compound  space group  case  method  remark  result
Sc2MnFeCGe2  Cm  (010) surface, 9.2 Å film  r2SCAN meta-GGA  -  density of states within about 0.2 eV of the Fermi level 0.491 states/eV per atom; spin polarisation near the Fermi level 17.25 %; largest spin moment on one atom 2.925 μB
Sc$_4$PtNi$_3$  R-3m  (11-20)-oriented surface, film thickness 11.2 Å  DFT (PBEsol)  -  density of states within about 0.2 eV of the Fermi level 0.700 states/eV per atom
SrCaAu$_2$Ga$_2$  P-3m1  -  r²SCAN+SOC  -  density of states within about 0.2 eV of the Fermi level 0.494 states/eV per atom
BaPt$_4$Si$_4$  I4/m  (100)-oriented surface, film thickness 16.9 Å  optPBE-vdW  -  density of states within about 0.2 eV of the Fermi level 0.345 states/eV per atom
VIr8  -  (110) film, about 11 Å thick ({100} on the underlying cubic axes), with Rh for the outermost Ir  DFT-LDA  -  density of states within about 0.2 eV of the Fermi level 1.164 states/eV per atom
Pu$_2$Rh$_2$In  P4/mbm  (100)-oriented surface, film thickness 11.1 Å  HSE06 hybrid DFT  -  density of states within about 0.2 eV of the Fermi level 0.473 states/eV per atom; spin polarisation near the Fermi level 9.26 %; largest spin moment on one atom 4.840 μB
Pt$_3$GeBi$_5$  P31m  (10-10)-oriented surface, film thickness 5.7 Å  DFT (PBEsol)  doubtful  density of states within about 0.2 eV of the Fermi level 0.646 states/eV per atom
Ru$_2$Pt$_2$NiAl$_5$  P4/mmm  -  DFT (PBEsol)  doubtful  density of states within about 0.2 eV of the Fermi level 0.431 states/eV per atom
PtPdTe3Se  P3m1  sheet, 2 layers  HSE06+D3(BJ)  -  density of states within about 0.2 eV of the Fermi level 0.401 states/eV per atom
Ni3Ge4  C2/m  (001) surface, 9.3 Å film  r2SCAN meta-GGA  -  density of states within about 0.2 eV of the Fermi level 0.507 states/eV per atom
FeNi6  I4/mmm  -  r2SCAN meta-GGA  -  density of states within about 0.2 eV of the Fermi level 1.027 states/eV per atom; spin polarisation near the Fermi level -74.06 %; largest spin moment on one atom 2.968 μB
Ti$_6$Ni$_7$  R-3m  (10-11)-oriented surface, film thickness 12.1 Å  r2SCAN meta-GGA  -  density of states within about 0.2 eV of the Fermi level 1.198 states/eV per atom
W$_5$Mo$_7$  C2/m  (100)-oriented surface, film thickness 13.3 Å  r²SCAN+SOC  doubtful  density of states within about 0.2 eV of the Fermi level 0.607 states/eV per atom
Ta$_3$W$_2$Mo$_2$  P-1  -  rev-vdW-DF2  -  density of states within about 0.2 eV of the Fermi level 0.586 states/eV per atom
MnNi$_3$Ga$_2$  P-3m1  (10-10)-oriented surface, film thickness 7.0 Å  r2SCAN meta-GGA  -  density of states within about 0.2 eV of the Fermi level 0.507 states/eV per atom; spin polarisation near the Fermi level -10.41 %; largest spin moment on one atom 3.825 μB
Sn$_2$HgBi$_2$  P-1  (001)-oriented surface, film thickness 11.5 Å  DFT (PBEsol)  -  density of states within about 0.2 eV of the Fermi level 0.575 states/eV per atom